Calculated properties

When ordered Mg0.25Zn0.25Cd0.5F2 (Immm) is calculated with PBE+D3 (remark: doubtful: it includes the strain energy of another functional's geometry), the energy of mixing from MgCdF4 and ZnCdF4 in the Cmmm structure is 0.225 meV/atom.